Computed values

Formula, Symmetry, Case, Theory, Remark, Result
iridium (Ir), "Fm3̄m, no. 225", "H interstitial (Hᵢ), another low site, H next to 4 Ir, 1.67 Å from the nearest ideal Ir site", RPBE on rescaled r²SCAN geometries, not checked against measurements, energy relative to the most stable r2SCAN site (H with 6 Ir neighbors) excluding zero-point energy 0.21 eV
rhodium silicide (RhSi), "Pnma, no. 62", "B interstitial (Bᵢ), another low site, B next to 3 Rh and 4 Si, 1.66 Å from the nearest ideal Rh site", r2SCAN meta-GGA, not checked against measurements, ZPE-uncorrected site energy measured from the r2SCAN-preferred boron site (coordination of 4 Si and 5 Rh) 0.12 eV
TiAl3, I4/mmm, "interstitial O, another low site, O next to 3 Al and 1 Ti, 1.61 Å from the nearest ideal Al site", r2SCAN meta-GGA, not checked against measurements, ZPE-uncorrected site energy measured from the r2SCAN-preferred oxygen site (coordination of 3 Al and 2 Ti) 0.10 eV
tantalum mononitride (TaN), "P6̄2m, no. 189", "Cl interstitial (Clᵢ), another low site, Cl takes a site of N and pushes that atom out, Cl next to 5 Ta and 6 N, host N displaced off the lattice sites, 0.16 Å from the nearest ideal N site", PBEsol on rescaled r²SCAN geometries, "not checked against measurements; the small cell strains the interstitial, raising its energy", "relative energy E_rel with respect to the site most favoured by r2SCAN (Cl with 5 Ta and 3 N neighbours, host N pushed off its lattice site, no zero-point correction) 0.05 eV"
rhodium metal (Rh), "Fm3̄m, no. 225", "He interstitial (Heᵢ), another low site, He next to 4 Rh, 1.65 Å from the nearest ideal Rh site", r2SCAN meta-GGA, not checked against measurements, energy relative to the most stable r2SCAN site (He with 6 Rh neighbors) excluding zero-point energy 0.15 eV
trinickel aluminide (Ni₃Al), "Pm3̄m, no. 221", "Cl interstitial (Clᵢ), another low site, Cl next to 6 Ni, host Ni displaced off the lattice sites, 1.21 Å from the nearest ideal Ni site", r²SCAN+rVV10 on rescaled r²SCAN geometries, "not checked against measurements; run without spin, though r2SCAN would give the crystal moments; the small cell strains the interstitial, raising its energy", energy relative to the most stable r2SCAN site (Cl with 6 Ni neighbors) excluding zero-point energy 0.00 eV
Al3Sc, Pm-3m, "interstitial H, another low site, H next to 6 Al, 2.04 Å from the nearest ideal Al site", r²SCAN+rVV10 on rescaled r²SCAN geometries, not checked against measurements, ZPE-uncorrected site energy measured from the r2SCAN-preferred hydrogen site (coordination of 2 Al and 2 Sc) 0.31 eV
Cu, Fm-3m, "interstitial F, another low site, F next to 4 Cu, 1.55 Å from the nearest ideal Cu site", r2SCAN meta-GGA, not checked against measurements, energy relative to the most stable r2SCAN site (F with 6 Cu neighbors) excluding zero-point energy 0.01 eV
tantalum disilicide (TaSi₂), "P6₂22, no. 180", "F interstitial (Fᵢ), another low site, F next to 2 Si and 1 Ta, 1.16 Å from the nearest ideal Si site", r²SCAN+rVV10 on rescaled r²SCAN geometries, not checked against measurements, ZPE-uncorrected site energy measured from the r2SCAN-preferred fluorine site (coordination of 1 Si and 2 Ta) 0.15 eV
nickel (Ni), "Fm3̄m, no. 225", "H interstitial (Hᵢ), ferromagnetic, another low site, H next to 4 Ni, 1.54 Å from the nearest ideal Ni site", PBEsol on rescaled RPBE geometries, not checked against measurements, "relative energy (above RPBE's most stable site, which has H next to 6 Ni; without zero-point energy) 0.33 eV"
gold (Au), "Fm3̄m, no. 225", "H interstitial (Hᵢ), another low site, H next to 3 Au, 1.73 Å from the nearest ideal Au site", r²SCAN+rVV10 on rescaled r²SCAN geometries, not checked against measurements, energy relative to the most stable r2SCAN site (H with 4 Au neighbors) excluding zero-point energy 0.12 eV
tungsten (W), "Pm3̄n, no. 223", "H interstitial (Hᵢ), another low site, H next to 4 W, 1.79 Å from the nearest ideal W site", r²SCAN+rVV10 on rescaled r²SCAN geometries, not checked against measurements, energy relative to the most stable r2SCAN site (H with 4 W neighbors) excluding zero-point energy 0.24 eV
palladium silicide (Pd₂Si), "P6̄2m, no. 189", "H interstitial (Hᵢ), another low site, H next to 3 Pd and 1 Si, 1.66 Å from the nearest ideal Pd site", RPBE on rescaled r²SCAN geometries, not checked against measurements, energy relative to the most stable r2SCAN site (H with 4 Pd neighbors) excluding zero-point energy 0.04 eV
Ti2AlN, P63/mmc, "interstitial H, another low site, H next to 3 Ti and 3 Al and 1 N, 2.03 Å from the nearest ideal Ti site", PBEsol on rescaled r²SCAN geometries, not checked against measurements, ZPE-uncorrected site energy measured from the r2SCAN-preferred hydrogen site (coordination of 1 Al and 3 Ti) -0.01 eV
Mo₃Al, "Pm3̄n, no. 223", "F interstitial (Fᵢ), another low site, F next to 1 Al and 3 Mo, 1.47 Å from the nearest ideal Al site", PBEsol on rescaled r²SCAN geometries, not checked against measurements, ZPE-uncorrected site energy measured from the r2SCAN-preferred fluorine site (coordination of 1 Al and 3 Mo) 0.04 eV
trimolybdenum silicide (Mo₃Si), "Pm3̄n, no. 223", "H interstitial (Hᵢ), another low site, H next to 1 Si and 3 Mo, 1.63 Å from the nearest ideal Si site", r²SCAN+rVV10 on rescaled r²SCAN geometries, not checked against measurements, energy relative to the most stable r2SCAN site (H with 4 Mo neighbors) excluding zero-point energy 0.19 eV
MoN, Pnma, "interstitial H, another low site, H next to 3 Mo and 4 N, 1.73 Å from the nearest ideal Mo site", PBEsol on rescaled r²SCAN geometries, not checked against measurements, ZPE-uncorrected site energy measured from the r2SCAN-preferred hydrogen site (coordination of 3 Mo and 4 N) -0.03 eV
platinum dialuminide (PtAl₂), "Fm3̄m, no. 225", "Cl interstitial (Clᵢ), another low site, Cl next to 2 Al and 2 Pt, host Al displaced off the lattice sites, 1.57 Å from the nearest ideal Al site", r²SCAN+rVV10 on rescaled r²SCAN geometries, "not checked against measurements; a lower, broken-up form of the interstitial isn't counted", "relative energy E_rel with respect to the site most favoured by r2SCAN (Cl with 3 Pt and 4 Al neighbours, host Al pushed off its lattice site, no zero-point correction) 0.20 eV"
purple gold (AuAl₂), "Fm3̄m, no. 225", "Cl interstitial (Clᵢ), another low site, Cl next to 2 Al and 2 Au, host Al displaced off the lattice sites, 1.67 Å from the nearest ideal Al site", RPBE on rescaled r²SCAN geometries, not checked against measurements, "relative energy E_rel with respect to the site most favoured by r2SCAN (Cl with 4 Al and 1 Au neighbours, host Au pushed off its lattice site, no zero-point correction) 0.05 eV"
nickel monoaluminide (NiAl), "Pm3̄m, no. 221", "O interstitial (Oᵢ), another low site, O next to 3 Al and 2 Ni, 1.47 Å from the nearest ideal Ni site", r²SCAN+rVV10 on rescaled r²SCAN geometries, not checked against measurements, ZPE-uncorrected site energy measured from the r2SCAN-preferred oxygen site (coordination of 2 Al and 2 Ni) 0.05 eV
titanium mononitride (TiN), "Fm3̄m, no. 225", "H interstitial (Hᵢ), another low site, H next to 1 N, 1.00 Å from the nearest ideal N site", r²SCAN+rVV10 on rescaled r²SCAN geometries, not checked against measurements, ZPE-uncorrected site energy measured from the r2SCAN-preferred hydrogen site (coordination of 4 Ti and 4 N) 0.16 eV
Ti2N, P42/mnm, "interstitial C, another low site, C next to 6 Ti, 1.78 Å from the nearest ideal Ti site", PBEsol on rescaled r²SCAN geometries, "not checked against measurements; the lowest interstitial has a host atom off its site, which may take a high barrier to reach", "relative energy (above r2SCAN's most stable site, which has C next to 6 Ti, host N displaced off the lattice sites; without zero-point energy) 0.01 eV"
titanium disilicide (TiSi₂), "Cmcm, no. 63", "H interstitial (Hᵢ), another low site, H next to 2 Si and 2 Ti, 1.56 Å from the nearest ideal Si site", r2SCAN meta-GGA, not checked against measurements, ZPE-uncorrected site energy measured from the r2SCAN-preferred hydrogen site (coordination of 2 Si and 2 Ti) 0.06 eV
titanium monosilicide (TiSi), "Pnma, no. 62", "C interstitial (Cᵢ), another low site, C next to 4 Ti and 2 Si, 1.78 Å from the nearest ideal Ti site", r²SCAN+rVV10 on rescaled r²SCAN geometries, not checked against measurements, ZPE-uncorrected site energy measured from the r2SCAN-preferred carbon site (coordination of 2 Si and 4 Ti) 0.01 eV